{"compound": "amorphous Ga-Zn oxide (Ga:Zn = 1:1)", "system": "Zn atom (bonded to 4 O; 4.00 Å from the defect) at an O vacancy (charge 0; the missing O was bonded to 2 Ga and 1 Zn; nearest metals Ga at 1.4 Å, Zn at 1.9 Å, Ga at 2.0 Å, Ga at 3.3 Å and Ga at 3.4 Å)", "method": "LAK on r²SCAN geometries", "remark": "such values missed their lab check; a learned potential made the glass", "⁶⁷Zn quadrupolar coupling constant C_Q [MHz]": -14.1}